Simulation summary

When the asymmetric Σ75 grain boundary (3 -4 0)/(2 -11 10) (52.2°) of Ir (fcc) with O at the interface (lowest arrangement found, 3.61 solute atoms per nm²) is calculated with RPBE (remark: not checked against measurements; the solute changed the boundary's structure), the per-solute average segregation energy vs. the ground-state site in bulk Ir, negative if bound is -2.18 eV.